First-principles data

Crystal & System & Functional & Bader charge of Nb [e] & Hirshfeld spin moment of Nb [μB] & Total spin magnetic moment [μB] & Nearest-neighbor Nb–S distance [angstrom] & Nearest-neighbor Nb–Ta distance [angstrom] \\
\hline
Nb adatom on free-standing 1L 1H-TaS$_2$ with one top-face S atom exchanged for O & where it lands from below & rev-vdW-DF2 & 1.16 & 0.00 & 0 & 2.29 & 2.96 \\